Calculated properties

optB88-vdW predicts that Ga substituting for Si (next to 5 Ge and 5 W) in WGeSi (Cm) (1 in 12) (remark: doubtful: it includes the strain energy of another functional's geometry) has a substitutional energy of 0.1 eV. DFT (PBEsol) predicts that Na2MnN2 (P-3m1, trigonal) has a net spin moment of 0.5 μB/atom. PBEsol+D3(BJ) predicts that a (11-20)-oriented surface of ordered InP0.6As0.4 (R3m, rhombohedral) (4.2 Å film) has an ionization energy of 5.3 eV. DFT-LDA gives a neutral native niobium interstitial (Nb_i) in Y2TaNbO8 (C2, monoclinic) (24-atom cell) a calculated maximum gap around the Fermi energy of 2.220 eV and a calculated energy gap between occupied and unoccupied states of 0.044 eV. DFT (PBE) gives the (001) surface of TiVSi4 (P2/c) (6.1 Å film) a ⟨d_NN⟩ of 2.451 Å, a slab thickness between the outermost nuclei of 5.292 Å and a shortest interatomic contact of 2.405 Å. DFT (PBE) predicts that ordered Zr0.4Ti0.6N (C2/m, monoclinic) has a unit-cell edge length a of 10.33 Å, a b of 3.106 Å, a lattice constant c of 7.632 Å, a calculated density of 6.171 g cm⁻³, a ⟨d_NN⟩ of 2.143 Å and a β angle of the conventional unit cell of 119.5 deg. DFT (PBE) predicts that Li4Zn4As3P (P-43m, cubic) has an electron band mass of 0.07 m0. Experimentally, bulk Sn3N4 (γ, spinel, Fd-3m) has a band gap of 1.6 eV (direct, approximate). DFT (PBE) gives a (0001)-oriented surface of beta-Sn3N4 (3.4 Å film) a calculated E_g (direct) of 1.332 eV. DFT (PBEsol) gives a neutral Mo interstitial in Mo2S3Se (P3m1) (24-atom cell) (remark: doubtful: the moment doesn't fit the electron count, so bands are partly filled on this k-mesh) a total magnetic moment per cell of 0.640 Bohr magnetons and a largest atomic spin magnetic moment of 0.212 Bohr magnetons. r2SCAN meta-GGA gives a (11-20)-oriented surface of Hf4CN3 (R-3m, rhombohedral) (4.8 Å film) (remark: doubtful: it includes the strain energy of another functional's geometry) a surface formation energy of 3.4 J m⁻². DFT (PBEsol) predicts that HfTiZr2O8 (P-1, triclinic) has a calculated density of 6.182 g cm⁻³, a ⟨d_NN⟩ of 2.010 Å, a unit-cell edge length a of 4.790 Å, a b of 5.713 Å, a lattice constant c of 5.714 Å and an average distance d_avg from Hf to the 6 nearest atoms of 2.070 Å. PBEsol0 predicts that Mg3CdO4 (P4/mmm) (under -2% of biaxial strain in the (001) plane) has a calculated maximum gap around the Fermi energy of 3.236 eV and a calculated energy gap between occupied and unoccupied states of 3.236 eV. DFT-LDA gives a (100)-oriented surface of ordered Ga0.5Al0.5 (C2/m, monoclinic) (9.5 Å film) (remark: doubtful) a density of electronic states g(E) within roughly 0.2 eV on either side of the Fermi level of 0.447 states/eV per atom. DFT-LDA gives the (11-20) surface of SrZrO2 (R3m) (3.6 Å film) a work function of 1.5 eV. DFT-LDA gives a (100)-oriented surface of BaMnGe (P4/nmm, tetragonal) (9.9 Å film) (remark: doubtful: this method may have relaxed the cell to another structure than the given one) a net spin moment of 0.3 μB/atom. r2SCAN meta-GGA gives a neutral native vanadium interstitial in V2NbTe6 (C2/m, monoclinic) (27-atom cell) a density of electronic states g(E) within roughly 0.4 eV on either side of the Fermi level of 0.556 states/eV per atom, an electron spin polarization in an energy window around E_F of 22.81 %, a total magnetic moment per cell of 6.468 Bohr magnetons and a largest atomic spin magnetic moment of 1.949 Bohr magnetons.